| formula | space group | system | functional | result |
|---|---|---|---|---|
| Cu2BiInSe4 | I-42m | - | MS2 | enthalpy of formation -0.22 eV per atom |
| Pb3MgHg2Te6 | Cmmm | pressurized to 2 GPa | r2SCAN | cell volume per atom 30.2 Å^3/atom |
| ε-Ti2N | - | - | vdW-DF-cx | calculated bandgap 0.00 eV |
| NaLiCoS2 | Cm | - | r2SCAN+rVV10 | cell volume per atom 17.4 Å^3/atom |